Calculated properties

vacant oxygen site near the boundary between amorphous SiO$_{2}$ and the (010) face of β-phase Ga$_{2}$O$_{3}$, 0.8 Å into the β-Ga2O3 from interface 1, at a site bonded to 2 Ga + 1 Si
functional: HSE06
remark: one site in one model; a metastable level; includes a wider rearrangement of the stack; this method missed its lab check; includes rebonding
vertical level above valence band of β-Ga2O3 (charge +1 to +2): 1.23 eV
E$_{rel}$ (q: +1 → +2, after the vertical transition): 1.93 eV
1D configuration coordinate offset ΔQ, charge states +2/+1: 9.4 amu^½ Å